Simulation summary

With HISS, we obtain for Zn on Al's site near the interface of amorphous Al2O3 on amorphous InGaZnO4 (4.9 Å into the amorphous Al2O3 from interface 2, at a site bonded to 5 O) (remark: one site in one model; shallow levels aren't counted) a stable charge with the Fermi level at the VBM of amorphous InGaZnO4 of 1 e and a stable charge with the Fermi level at the CBM of amorphous InGaZnO4 of -1 e.
Calculations on a complex of Si substituting for Ge and H in an interstitial position (Si_Ge–Hᵢ) in rutile GeO₂ (charge +1, Cs symmetry, local vibrational mode: the 4th highest of 4, mostly of atoms other than the defect's H and Si) with r²SCAN (remark: may lie within the host's longitudinal optical band) yield a share of the mode's kinetic energy (on an O 1.72 Å from the defect's Si) of 0.55, a share of the mode's kinetic energy (on a nearby O) of 0.15 and a share of the mode's kinetic energy (on the defect's Si) of 0.06.
Calculations on Ge-doped InN (P63mc, 2.78% of In sites substituted, 8.9×10²⁰ cm⁻³) (non-SOC calculation, ordered array of neutral impurities, host at its undoped r2SCAN lattice constants) with HSE06 on r2SCAN geometries (remark: not checked against measurements) yield a Fermi level above the conduction band edge (undoped host with as many electrons in jellium) of 1.596 eV.
With TASK, we obtain for a near-interface Si vacancy, SiO₂ on relaxed (001) Si₀.₅Ge₀.₅ (1.8 Å into the Si0.5Ge0.5 from interface 2, at a site bonded to 1 Ge + 1 O + 2 Si) (remark: one site in one model; one charge is only metastable; the defect moves or rebonds away from this site; includes a wider rearrangement of the stack; not converged with the cell's size; the same calculation in HSE06 missed its lab check) a transition level above valence band of Si0.5Ge0.5 (+1/0) of -0.23 eV.